formula & space group & measured & method & result \\
\hline
AgIBr₄ & No. 15 & - & r2SCAN+rVV10 & shortest Ag–Br distance 2.69 Å; shortest I–Br distance 2.71 Å \\
NaLiTi3O7 & Fmmm & density = 3.577 g/cm³ (orthorhombic Fmmm, X-ray diffraction) & r2SCAN meta-GGA & hull distance 0.0 meV per atom; cohesive energy 6.12 eV atom⁻¹; density 3.60 g/cm³ \\